{"formula": "monoclinic ordered Ba₂PI₀.₅Br₀.₅", "sg": "P2/m, #10", "xc": "DD-r2SCANH", "calculated Eg (direct) [eV]": 2.492}
{"formula": "monoclinic CdMgZnSSe₂", "sg": "Cc, #9", "case": "uniaxially strained by +0.75% along [010]", "xc": "r2SCAN+SOC", "calculated Eg (direct) [eV]": 2.068}
{"formula": "monoclinic K₂CdSnS₄", "sg": "C2, #5", "xc": "TASK", "calculated Eg (direct) [eV]": 3.297}
{"formula": "monoclinic BaBi₂O₄", "sg": "C2/m, #12", "case": "biaxially strained by -1.2% in the (100) plane", "xc": "TASK", "calculated Eg (direct) [eV]": 3.983}
{"formula": "monoclinic PtSBr₂", "sg": "P2₁/m, #11", "xc": "DFT (LDA)", "calculated Eg (direct) [eV]": 1.321}
{"formula": "tetragonal AgZnAsO₄", "sg": "I-4, #82", "xc": "DFT-HSE06", "calculated Eg (direct) [eV]": 3.406}
{"formula": "tetragonal ordered MgS₀.₂Te₀.₈", "sg": "I-4, #82", "xc": "DFT-r2SCAN", "calculated Eg (direct) [eV]": 3.054}
{"formula": "monoclinic SrCaSn₃O₈", "sg": "Cm, #8", "xc": "B3LYP", "calculated Eg (direct) [eV]": 4.791}